Calculated properties

| Formula | Space group | System | Functional | Remark | Substitutional energy [eV] |
|---|---|---|---|---|---|
| La₂Pt₂In | #127 | Ga at the In position (GaIn), on 1 of 6 sublattice sites | GGA-PBEsol | - | 0.3 |
| Ga₇PAs₂Sb₄ | #8 | S at the As position (SAs) (site 2 of 2), on 1 of 6 sublattice sites | r²SCAN | doubtful | 0.2 |
| ordered ZnSe₀.₅Te₀.₅ | #156 | Cl at the Te position (ClTe) (site 3 of 4), on 1 of 12 sublattice sites | r2SCAN+rVV10 | doubtful | 0.6 |
| chalcopyrite CdGeAs₂ | - | P at the As position (PAs), on 1 of 16 sublattice sites | GGA-PBEsol | - | -0.1 |
| InSbTe₂ | #123 | Si at the Sb position (SiSb), on 1 of 8 sublattice sites | N12 | doubtful: it includes the strain energy of another functional's geometry | 1.0 |
| Cu₂Cr₃TaS₈ | #10 | Al at the Cr position (AlCr) (site 2 of 2), on 1 of 6 sublattice sites | GGA-PBEsol | not the ground state | -0.7 |
| Sr₂PtNSb | #123 | Ca at the Sr position (CaSr), on 1 of 12 sublattice sites | mBEEF | doubtful: it includes the strain energy of another functional's geometry | 0.1 |
| In₄GaAlSb₆ | #5 | Cd at the In position (CdIn) (site 2 of 4), on 1 of 12 sublattice sites | TM | doubtful: it includes the strain energy of another functional's geometry | 0.1 |